formula	space group	case	method	remark	result
SrAl6HfO12	#5	-	GGA-PBE	-	reciprocal of the direction-averaged inverse hole effective mass 3.140 mₑ
Ba2BiSbO6	Fm-3m	+1% uniaxial strain along [111]	GGA-PBE	-	reciprocal of the direction-averaged inverse hole effective mass 0.702 mₑ; strain energy 0.543 meV/atom; σ (uniaxial, tension positive) 1.158 GPa
Ga5AlP6	#156	uniaxial [1-100] strain of +0.5%	GGA-PBE	-	reciprocal of the direction-averaged inverse hole effective mass 0.265 mₑ; strain energy 0.191 meV/atom; σ (uniaxial, tension positive) 0.677 GPa
Ca2TiSnO6	Pmm2	-	GGA-PBE	-	reciprocal of the direction-averaged inverse hole effective mass 1.626 mₑ
HfSiC2	P63mc	-	GGA-PBEsol	-	reciprocal of the direction-averaged inverse hole effective mass 1.379 mₑ
cubic CaZrO3	#221	under 1.5 GPa pressure	GGA-PBEsol	doubtful	reciprocal of the direction-averaged inverse hole effective mass 1.243 mₑ
ScIn3O6	Cm	-	TPSS	-	reciprocal of the direction-averaged inverse hole effective mass 2.368 mₑ
Ca2Mg4AsBi3	#8	uniaxial [001] strain of +1.2%	SCAN	-	reciprocal of the direction-averaged inverse hole effective mass 0.123 mₑ